DFT results

NbW4S5Se5, Br substituting for Se (site 1 of 5) in a sheet, 1 in 10; DFT-r2SCAN (remark: doubtful); electron work function 5.43 eV
MgZrRh (space group P4/nmm), (100)-oriented surface, 9.7 Å film; DFT (LDA) (remark: doubtful: it includes the strain energy of another functional's geometry); γ_surf 2.17 J/m^2
Ta2Nb2CrC5 (space group R-3m), Ti substituting for Ta, 1 in 8; DFT-PBEsol; average DOS within approximately ±0.4 eV of the Fermi level 0.424 states/eV per atom; electron spin polarization in an energy window around EF 22.32 %; cell spin magnetic moment 6.357 Bohr magnetons; highest spin moment of any atom 1.531 Bohr magnetons
CdB2GeO6 (space group R-3), Zn substituting for Cd, 1 in 4; DFT-PBEsol; substitution energy E_sub -0.05 eV
TiMn2Ga3 (space group Cmmm); DFT-r2SCAN; average DOS within approximately ±0.2 eV of the Fermi level 0.509 states/eV per atom; electron spin polarization in an energy window around EF -22.62 %; highest spin moment of any atom 3.497 Bohr magnetons
PtPd3Se8 (space group C2/m), 2D sheet, 2 layers; r2SCAN+D3(BJ); average DOS within approximately ±0.2 eV of the Fermi level 0.335 states/eV per atom
SrGe2As2 (space group R-3m), 2D sheet, 1 layer; r2SCAN+rVV10; average distance from each atom to its closest neighbor 2.697 Å; height difference Δz between the highest and lowest atoms 6.732 Å; a 3.931 Å
Ta3NbMn2Ru6 (space group I4mm); PBEsol+SOC; magnetic moment per atom 0.73 μB/atom
tetragonal zircon BiVO4 (space group I41/amd), Si substituting for Bi, 1 in 6; SCAN; cell spin magnetic moment 1 Bohr magnetons; highest spin moment of any atom 0.922 Bohr magnetons
AuAg14Zn (space group Amm2); HISS; average DOS within approximately ±0.4 eV of the Fermi level 0.207 states/eV per atom
Sc2Se3 (space group R-3m), 2D sheet, 2 layers; r2SCAN+rVV10; ionization potential 6.67 eV
monoclinic As2Te3, point defect Ta_{As} (6-fold site), 1 in 12; PBEsol+SOC (remark: doubtful: the moment doesn't fit the electron count, so bands are partly filled on this k-mesh); cell spin magnetic moment 0.670 Bohr magnetons; highest spin moment of any atom 0.262 Bohr magnetons; magnitude of the largest atomic orbital magnetic moment 0.088 Bohr magnetons
ordered Mg0.5Hg0.5Se (space group Pna21), (100)-oriented surface, 7.4 Å film; DFT-r2SCAN; electron affinity 4.20 eV
CaMg2AsP (space group Cmmm); MACE-MPA-0 (machine-learned potential); maximum zone-centre vibrational frequency of the computational cell 344.0 cm^-1
K2Li2SnTe4 (space group Fmm2); MACE-MPA-0+D3(BJ) (machine-learned potential); compression modulus 21 GPa
Y8InSn5 (space group I-4), neutral Y vacancy (site 1 of 2), 28-atom cell, from the pure elements; DFT-HSE06 (remark: doubtful: it includes the strain energy of another functional's geometry); formation energy E_f 3.02 eV
HfZrRuSi2 (space group C2/m); DFT-r2SCAN; average volume per atom 16.7 A^3/atom
BaGeP2 (space group I-42d), (110)-oriented surface, 5.1 Å film; DFT-r2SCAN; electron affinity 2.88 eV
tetragonal BaWO4, point defect Re_{W}, 1 in 4; DFT-r2SCAN; a 5.659 Å; c-axis lattice parameter 12.66 Å; average of the 4 shortest interatomic distances from the doping site 1.795 Å; relative variation of the volume per atom 0.222 %
Sr3Bi2 (space group P-3m1), Ge substituting for Bi, 1 in 12; DFT-r2SCAN; a 5.627 Å; c-axis lattice parameter 7.365 Å; average of the 8 shortest interatomic distances from the doping site 3.458 Å; relative variation of the volume per atom -1.251 %
Mg2STe (space group R3m), neutral Cu interstitial, 64-atom cell, from the pure elements; DFT-r2SCAN; formation energy E_f 2.38 eV
ordered Cd0.8Hg0.2Se0.4Te0.6 (space group R3m), (010)-oriented surface, 9.0 Å film; PBEsol+D3(BJ); electron affinity 4.08 eV
HfVSi2O7 (space group C2), point defect Se_{O} (site 1 of 4), 1 in 21; HISS; computed largest gap near EF 4.259 eV; computed ε(lowest unoccupied) − ε(highest occupied) 4.259 eV; cell spin magnetic moment 9 Bohr magnetons; highest spin moment of any atom 2.456 Bohr magnetons
NbWMo4 (space group Cmm2), (100) surface, 9.5 Å film; DFT-r2SCAN; average distance from each atom to its closest neighbor 2.581 Å; height difference between the highest and lowest nuclei in the film 7.899 Å; shortest interatomic distance d_min 2.420 Å
Ti2Pd2InGa (space group P-6m2), Zr substituting for Ti, 1 in 12; MS1 (remark: doubtful: it includes the strain energy of another functional's geometry); substitution energy E_sub -0.25 eV
Mg3RhAg2 (space group P4/mmm), (110) surface, 11.2 Å film; DFT-HSE06; computed band gap Eg 0.00 eV
YScSb2, thin film exposing the (001) face, about 8 Å thick ({110} on the underlying cubic axes), with As for the outermost Sb; HSEsol; ionization potential 3.93 eV
Y3Si4 (space group Cmcm), point defect Ge_{Si} (next to 2 Si), 1 in 16; DFT-HSE06 (remark: doubtful: it includes the strain energy of another functional's geometry); substitution energy E_sub -0.07 eV
Na10SrSn12 (space group I-43m), point defect In_{Sn}, 1 in 24; DFT-HSE06 (remark: doubtful); substitution energy E_sub 0.83 eV
SrLa4Se5 (space group I4/mmm), (110) surface, 6.0 Å film; DFT-HSE06; average DOS within approximately ±0.2 eV of the Fermi level 0.370 states/eV per atom
Ta2Ir2AlSb (space group I-42d), (110)-oriented surface, 6.4 Å film; HSEsol (remark: doubtful: it includes the strain energy of another functional's geometry); γ_surf 2.62 J/m^2
Pt5PdCu6 (space group P2/m), (001)-oriented surface, 6.5 Å film; DFT-r2SCAN; γ_surf 1.60 J/m^2